DFT results

SnGeSi2O8 (space group P1) by PBE+D3(BJ) → energy of mixing from GeSiO4 and SnSiO4 in the C2 structure -5.015 meV/atom